Computed values

With r2SCAN shifted to the HSE06 gap, we obtain for PN2H [P2/c] an E_onset (direct absorption, α = 1/μm) of 6.45 eV, a calculated E_onset − E_g of 0.03 eV, an E_onset (direct absorption, α = 10/μm) of 6.87 eV, a direct optical absorption coefficient α at λ = 589 nm of 0.00 per μm and a limiting efficiency of a 0.5-micrometre-thick solar cell based on the direct absorption spectrum of 0.0 %.

Calculations on V5Se4S4 [C2/m] with r2SCAN yield a 3d orbital population per V atom (occupied states) of 3.7, an occupied V 3d band center relative to the valence band maximum of -2.16 eV, a 4p orbital population per Se atom (occupied states) of 4.5, an occupied Se 4p band center relative to the valence band maximum of -3.13 eV, a 3p orbital population per S atom (occupied states) of 4.7 and an occupied S 3p band center relative to the valence band maximum of -3.66 eV.

Calculations on NaSbCl2F4 [P42/m] with r2SCAN yield a calculated E_g of 4.13 eV.

Calculations on BaMgH4 [Cmcm] with r2SCAN yield a bulk-to-shear modulus ratio of 1.20, a v_l of 4.81 km/s, a v_t of 3.02 km/s, a Debye velocity of 3.33 km/s, a Debye temperature (Θ_D) of 416 K and a minimum phonon thermal conductivity of 1.1 W m⁻¹ K⁻¹.

Calculations on TbBi2O4I [P4/mmm] with r2SCAN shifted to the HSE06 gap yield a long-wavelength refractive index of 2.41, an optical permittivity ε_opt of 5.83, a real refractive index (589 nm) of 2.56, a Δn(λ → ∞) of 0.095, a birefringence (λ = 589 nm) of 0.122 and an E_onset (direct absorption, α = 1/μm) of 2.68 eV.

Calculations on Nb3V2Mo [Cmmm] with r2SCAN yield a mean atomic volume of 16.3 Å³/atom.

Calculations on La2MnVS6 [P2_1/c] with r2SCAN yield a Mn local moment of 3.82 μ_B and a V local moment of 1.62 μ_B.

Calculations on ScHfPt [Pnma] with r2SCAN yield an ε″ (interband, 0.5 eV) of 34, an ε″ (interband, 0.75 eV) of 22, an ε″ (interband, 1 eV) of 22, an ε″ (interband, 1.25 eV) of 21, an ε″ (interband, 1.5 eV) of 20 and an ε″ (interband, 2 eV) of 17.

Calculations on LaIrSi3 [I4mm] with r2SCAN yield an electric field gradient (EFG) V_zz at lanthanum nuclei of 3.10 ×10²¹ V/m², an electric field gradient asymmetry η at the lanthanum nucleus of 0.00, a La quadrupolar coupling magnitude of 15.5 MHz and a maximum lanthanum nuclear quadrupole resonance (NQR) frequency of 3.31 MHz.

Calculations on La5Ir2Zn5 [C2/m] with r2SCAN yield a color coordinate L* of 75, an a* of 7, a b* value of 1 and a chroma C* of 7.

Calculations on Rb2NaZrCl6 [Fm-3m] with r2SCAN+rVV10 yield a shortest Zr–Cl bond length of 2.53 Å, a shortest Na–Cl bond length of 2.66 Å and a shortest Rb–Cl bond length of 3.67 Å.

With r2SCAN, we obtain for Ag3SiF7 [Cm] a ΔE(VB1–VB2) of 0.06 eV.